Ba4BeZnP4 (space group I222)
functional: r2SCAN+rVV10
volume per atom: 27.4 Å^3/atom

Sr–O in Al4Ga32N36
functional: HSE06 level and multiphonon plus radiative capture, with detailed balance
peak temperature in the DLTS spectrum: 329 K

Ca6Sn2ON(110) surface (space group Fm-3m)
functional: r²SCAN
workfunction: 2.72 eV

rock-salt barium telluride (space group Fm-3m)
functional: r2SCAN+rVV10
ρ_calc: 5.10 g/cm3
energy above the lowest-energy combination of other phases: -314 meV per atom
cohesive energy Ec: 4.48 eV atom⁻¹
lab value: density 5.13 g/cm³ (298 K), cohesive energy 707 kJ/mol, or 3.66 eV per atom (heats of formation)

W9NiC8 (space group P-6m2)
functional: r²SCAN
volume per atom: 10.8 Å^3/atom

10^20.3 cm⁻³ Al-doped 4H-SiC from growth at 2100 °C and anion share 1
functional: VASP (PBEsol)
log10 p (cm^-3): 20.11
dopant supersaturation: -0.309 eV

Sr2Bi2S5 (space group P-3m1)
functional: a fit to the RPA's screening (on r2SCAN's bands)
range-separation parameter of the model dielectric function: 1.21 Å⁻¹

RbCuCl2 (space group I4/mcm)
functional: r2SCAN+rVV10
magnetic moment: 0.00 μB per atom

bismuth bromide (BiBr3) (space group C2/m)
functional: HSE06+D3
magnetic moment: 0.00 μB per atom

CaLa2Pt2 (space group Cmmm), (010) surface
functional: r2SCAN+rVV10
γ_surf: 0.73 J/m2

Al2O3: α-Al2O3 with 1 C and 1 N added, and 1 Al and 2 O removed, structure ac2a6a
functional: r²SCAN
net change in energy since the start: -1.97 eV

ZrMoRu2P2 (space group P21/m)
functional: r²SCAN
remark: the magnetic order is undecided
site magnetic moment (max.): 0.35 μB
saturation magnetisation μ_0M_s: 0.05 T
absolute spin polarisation at the Fermi level: 37 %
energy advantage of parallel spin alignment over the best alternative arrangement: 2 meV per magnetic atom

ZrOSe (space group P4/nmm)
functional: optB86b-vdW
magnetic moment: 0.00 μB per atom

CaMg2F6 (space group Pbcn)
functional: r²SCAN
ρ_calc: 3.19 g/cm3
energy above the lowest-energy combination of other phases: 23 meV per atom
cohesive energy Ec: 5.14 eV atom⁻¹

layered antiperovskite Li7O2Br3
functional: r²SCAN
STH level depth: 2.05 eV
self-trapping energy for holes: 0.79 eV

antiperovskite La3InN(110) surface
functional: r2SCAN+rVV10
workfunction: 2.35 eV